Computed values

At the r2SCAN level, rhombohedral BiFeO3 (space group R3c) shows a lattice constant a of 5.575 Å and a lattice constant c of 13.854 Å. Experimentally, it has a = 5.58, c = 13.9 Å (rhombohedral R3c perovskite, 298 K, hexagonal axes).